[optB88-vdW//r²SCAN+rVV10] bare Mo(110) surface, reaction SiMe3(NEt2) → SiMe3* + NEt2* (SiMe3(NEt2) = (diethylamino)trimethylsilane), surface cell area 1.12 nm² (remark: not checked against measurements): reaction energy from the separated reactants to the adsorbed products = -2.20 eV
[optB88-vdW//rev-vdW-DF2] the reaction CCHCH2CCCHCHC* → CCH2CHC* + CCHCHC* on Ru(0001) precovered with 2.0 CN per nm², 1.02 nm² cell (remark: not checked against measurements; close to its periodic image, so may depend on the cell's size): Δ_rE for separately adsorbed species = -0.41 eV